At the LDA level, a neutral missing rhodium atom in Rb$_{2}$LiRhH$_{6}$ in P$\bar{3}$m1, #164 (60 atoms per supercell, pure elements as reference) (remark: doubtful: it includes the strain energy of another functional's geometry) shows a defect formation energy of 9.29 eV.
According to HSE06, a neutral missing zinc atom (site 1 of 2) in Zn$_{3}$Al in I4/mmm, #139 (Zn-rich case, periodic cell with 32 atoms) (remark: doubtful: it includes the strain energy of another functional's geometry) has a defect formation energy of 0.32 eV.
At the r2SCAN level, a neutral W-on-Mo antisite in WMoSiGe3 in Amm2 (36-atom cell, from the pure elements) shows a defect formation energy of 0.63 eV.
At the TPSS level, a neutral missing hydrogen atom in BaHBr$_{2}$ in P2/m, #10 (32 atoms per supercell, pure elements as reference) (remark: doubtful: it includes the strain energy of another functional's geometry) shows a defect formation energy of 2.13 eV.
At the r2SCAN+rVV10+SOC level, a neutral missing ruthenium atom (site 2 of 3) in WMoRu$_{4}$Ir$_{2}$ in Amm2, #38 (32 atoms per supercell, pure elements as reference) (remark: doubtful: it includes the strain energy of another functional's geometry) shows a defect formation energy of 3.03 eV.
According to HSE06, a neutral In vacancy (site 4 of 5) in In5PAsSb3 in Imm2 (30-atom cell, from the pure elements) (remark: doubtful: it includes the strain energy of another functional's geometry) has a defect formation energy of 3.46 eV.
At the r2SCAN level, a neutral Se interstitial in Pb4SSe3 in P4/mmm (32-atom cell, from the pure elements) shows a defect formation energy of 1.47 eV.
According to r2SCAN, a neutral S vacancy (site 6 of 7) in Mo3ReS7Te in Pm (24-atom cell, from the pure elements) (remark: doubtful: it includes the strain energy of another functional's geometry) has a defect formation energy of 3.01 eV.
According to BLYP, a neutral Li-on-Sn antisite in Li2SnF6 in P42/mnm (36-atom cell, from the pure elements) (remark: doubtful: it includes the strain energy of another functional's geometry) has a defect formation energy of 7.25 eV.
At the LDA level, a neutral platinum-on-copper antisite defect in Pt$_{2}$CuAl$_{6}$ in Immm, #71 (36 atoms per supercell, pure elements as reference) (remark: doubtful: it includes the strain energy of another functional's geometry) shows a defect formation energy of -2.20 eV.
At the PBEsol level, a neutral K vacancy in KInO2 in R-3m (28-atom cell, from the pure elements) shows a defect formation energy of 3.41 eV.
According to PBEsol, a neutral silver-on-palladium antisite defect (site 2 of 5) in MnPd$_{14}$Ag in P4/mmm, #123 (32 atoms per supercell, pure elements as reference) has a defect formation energy of -0.12 eV.
According to MACE-MPA-0 (machine-learned potential), a neutral yttrium-on-aluminum antisite defect in YAlSn$_{2}$ in P4/mmm, #123 (32 atoms per supercell, pure elements as reference) has a defect formation energy of -0.95 eV.
According to PBEsol, a neutral missing oxygen atom (next to 2 Ti and 1 W) in HfWTi$_{2}$O$_{8}$ in Cmmm, #65 (24 atoms per supercell, pure elements as reference) has a defect formation energy of 5.65 eV.
At the PBEsol level, a neutral O vacancy (site 3 of 4) in TiHf2NbO8 in P1 (36-atom cell, from the pure elements) shows a defect formation energy of 5.67 eV.
At the HSE06 level, a neutral missing titanium atom (11-fold site) in Ti$_{5}$GaSi$_{2}$ in I4/mcm, #140 (32 atoms per supercell, pure elements as reference) (remark: doubtful: it includes the strain energy of another functional's geometry) shows a defect formation energy of 2.89 eV.
At the PBEsol level, the neutral hydrogen interstitial in Mg$_{2}$Cd$_{2}$S$_{3}$Se in Cmmm, #65 (32 atoms per supercell, pure elements as reference) shows a defect formation energy of 1.01 eV.
According to SevenNet-l3i5 (machine-learned potential), a neutral missing palladium atom in BaPdP in P$\bar{6}$m2, #187 (24 atoms per supercell, pure elements as reference) has a defect formation energy of 1.21 eV.
At the PBEsol level, a neutral gold-on-silver antisite defect in Au$_{2}$AgTe$_{4}$ in C2/c, #15 (28 atoms per supercell, pure elements as reference) shows a defect formation energy of -0.11 eV.
At the HSE06 level, a neutral missing germanium atom (site 2 of 2) in ordered Sn$_{0.1}$Ge$_{0.2}$Si$_{0.7}$ in P1, #1 (30 atoms per supercell, pure elements as reference) (remark: doubtful: it includes the strain energy of another functional's geometry) shows a defect formation energy of 3.77 eV.
At the r2SCAN level, a neutral missing ruthenium atom in NaSr$_{2}$RuO$_{6}$ in P2$_{1}$/c, #14 (40 atoms per supercell, pure elements as reference) shows a defect formation energy of 11.52 eV.
According to SevenNet-0 (machine-learned potential), a neutral missing zinc atom in Sc$_{3}$ZnO in Pm$\bar{3}$m, #221 (40 atoms per supercell, pure elements as reference) has a defect formation energy of 1.63 eV.
At the HSE06 level, a neutral missing gallium atom (next to 1 As, 1 P and 2 Sb) in Ga$_{4}$PAsSb$_{2}$ in Amm2, #38 (32 atoms per supercell, pure elements as reference) (remark: doubtful: it includes the strain energy of another functional's geometry) shows a defect formation energy of 3.25 eV.
At the r2SCAN level, a neutral Sc interstitial in Sc6As5Se in C2/m (36-atom cell, from the pure elements) shows a defect formation energy of 4.35 eV.